Simulation summary

When a neutral Bi interstitial in PbBi2S4 [R-3m] (28-atom cell) is calculated with BEEF-vdW, the calculated occupied-unoccupied gap is 0.000 eV.

We ran r2SCAN on Ga substituting for Al (12-fold site) in Y2PdCuAl4 [Amm2] (1 in 16) and found that its average DOS within approximately ±0.4 eV of the Fermi level is 0.305 states/eV per atom.

We ran PBEsol on SnBi2PbO6 [R3] and found that its electron effective mass m* is 1.62 mₑ.

When BaNbP2O8 [P-3m1] is calculated with r2SCAN, the heat of formation is -2.76 eV atom⁻¹.

When ordered MgS0.5Te0.5 [I-42d] is calculated with HSE06, the volume is 27.6 Å³/atom.

When NaLuPo2 [R-3m] is calculated with r2SCAN, the volume is 33.1 Å³/atom.

When A15 Mo3Ge is calculated with TASK, the average DOS within approximately ±0.4 eV of the Fermi level is 0.460 states/eV per atom.

We ran r2SCAN on the Sr(In) defect in cubic indium germanate (1 in 8) and found that its total spin magnetic moment of the cell is 1 μ_B and its largest on-site spin moment is 0.074 μ_B.

When the (11-20) surface of Cs3K2AgSb2 [R-3m] (9.3 Å film) is calculated with PBEsol, the CBM depth below vacuum is 2.34 eV.

We ran HSE06 on the (0 0 1) surface of ZrBi [P4/nmm] (18.8 Å film) and found that its workfunction is 4.45 eV.

We ran r2SCAN on the In(Zn) defect in BaZn3P3 [Pm-3n] (1 in 12) and found that its substitution energy E_sub is 0.26 eV.

When a neutral Sn vacancy (site 2 of 3) in Sn3Ge8C3 [Cm] (42-atom cell) is calculated with PBEsol, the mean outward displacement of first-shell atoms from the defect site is 0.361 Å and the displacement d_max of the most displaced host atom is 3.056 Å.

When a neutral Pt vacancy (site 2 of 4) in Mg2Pt9Sb [P4/mmm] (24-atom cell) is calculated with r2SCAN+SOC, the average DOS within approximately ±0.4 eV of the Fermi level is 0.573 states/eV per atom.

When the (001) surface of SrMg2Rh [Cmcm] (16.0 Å film) is calculated with r2SCAN, the average DOS within approximately ±0.2 eV of the Fermi level is 0.461 states/eV per atom.

When the neutral Vac(H) defect in a sheet of LaHI2 (64-atom cell) is calculated with HSE06, the CBM depth below vacuum is 3.28 eV.

We ran r2SCAN+rVV10 on Cr3W3Os2S8 [P1] and found that its average DOS within approximately ±0.4 eV of the Fermi level is 0.428 states/eV per atom.

When the neutral Ir(i) defect in Ir2Al3 [P-3m1] (45-atom cell) is calculated with PBEsol, the average DOS within approximately ±0.4 eV of the Fermi level is 0.440 states/eV per atom.

We ran PBEsol on Hg4TeSO8 [P2] (remark: doubtful: it includes the strain energy of another functional's geometry) and found that its enthalpy of mixing ΔH_mix from the P2/c end members Hg2SO4 and Hg2TeO4 is 8.718 meV per atom.

When the (1 0 0) surface of In4AlAs2Sb3 [Imm2] (8.9 Å film) is calculated with LDA, the IP is 4.72 eV.

When a neutral O vacancy (4-fold site) in Sr2ScTiO6 [C2/m] (30-atom cell, from the pure elements) is calculated with HSE06 (remark: doubtful: it includes the strain energy of another functional's geometry), the defect formation energy is -1.77 eV.

We ran PET-OMat-S (machine-learned potential) on the Sc(Ti) defect (site 1 of 3) in HfTi3C2As2 [P3m1] (1 in 12) and found that its substitution energy E_sub is 0.22 eV.

We ran HSE06 on Y4N2Te3 [C2/m] and found that its calculated min. direct gap is 1.895 eV.

We ran PET-OMat-S (machine-learned potential) on Cu2CdHg3Ga2Se8 [C2] and found that its Hill shear modulus is 19.71 GPa, its modulus of elasticity (Hill average) is 52.28 GPa, its highest Gamma-point phonon wavenumber of the calculated cell is 217.4 cm⁻¹, its enthalpy of mixing ΔH_mix from the I-42m end members CuHg2GaSe4 and CuCd2GaSe4 is 0.583 meV per atom, its ν (Hill average) is 0.326 and its longitudinal sound velocity v_l (polycrystalline) is 3.467 km/s.

We ran HISS on NaPbIrH6 [F-43m] and found that its calculated band gap is 3.35 eV.